First-principles data

Compound & Symmetry & Method & Remark & Ratio of the largest to the smallest principal lattice thermal conductivity at room temperature in r2SCAN with van der Waals interactions & Minimum over directions of the lattice thermal conductivity (LTC) at room temperature using r²SCAN with a dispersion correction [W m-1 K-1] & BTE-calculated mean phonon thermal conductivity κ$_{ph}$ at room temperature using the r²SCAN functional [W m-1 K-1] & observed \\
\hline
PbCu$_{2}$CdTe$_{3}$S & Cm & Boltzmann equation in r2SCAN+rVV10 & without scattering by electrons & 1.46 & 2.33 & 3.02 & - \\
Cu2Te & C2/m & Boltzmann equation in r2SCAN+rVV10 & without scattering by electrons; metallic, and in good metals electrons carry most of the heat; the lattice part leaves out scattering by electrons, so may be too high & 2.73 & 0.78 & 1.56 & Cu2Te (phase not stated): thermal conductivity = 4 W/(m K) (polycrystal, 300 K, total, spark plasma sintered, heavily p-type from probable Cu vacancies) \\